{"formula": "ordered TiGe0.25Si1.75", "sg": "C2, monoclinic", "case": "-1.2% [010] uniaxial strain", "xc": "DFT (PBEsol)", "near-Fermi-level density of states (DOS, window half-width ≈ 0.4 eV) [states/eV per atom]": 0.349, "strain energy [meV per atom]": 2.150, "uniaxial stress σ (positive in tension) [GPa]": -4.104}